Simulation summary

crystal	space group	method	result
InSiS3	C2/m	HSE06+D3	ΔEf -0.71 eV atom⁻¹
LiSi8BO18	P1	r2SCAN	theoretical electronic band gap 5.53 eV
ThI2F2	R-3m	r2SCAN+rVV10	atomic volume 29.4 Å^3/atom
ZrO2: monoclinic ZrO2 with 1 C, 1 N and 1 H added, and 1 O removed, structure 023b4e	-	r2SCAN	E_rel (start = 0) -0.86 eV